First-principles data

crystal  case  method  remark  Xe 3d5/2 BE (vs. E_F, one-point calibration to experiment) [eV]
clean (111) surface of palladium  Xe atom (bonded to Pd of the surface) of reacted XeF2 (split into Xe (on Pd) and 2 × F (on Pd)), at a coverage of 0.95/nm²  PBEsol ΔSCF on r²SCAN+rVV10 geometries  its lab check passed, but had no case like this; other products may be lower  669.47